Calculated properties

Calculations on a (100)-oriented surface of orthorhombic nickel monosilicide (NiSi) (space group No. 59) (9.0 Å film) with WC (remark: doubtful: it includes the strain energy of another functional's geometry) yield a surface energy of 1.74 J/m². Calculations on HfMo2Nb2C5 (space group Imm2) with PET-MAD-S 1.6 (machine-learned potential) yield an energy of formation of -0.47 eV per atom. With MACE-MPA-0 (machine-learned potential), we obtain for a neutral V_Ti center in rhombohedral ordered Zr0.5Ti0.5N (space group No. 166) (28-atom cell, from the pure elements) a defect formation energy of 3.29 eV. With DFT (LDA), we obtain for a (001)-oriented surface of diamond cubic silicon (space group No. 227) (10.9 Å film, hydrogen-capped) an ionization potential of 5.06 eV.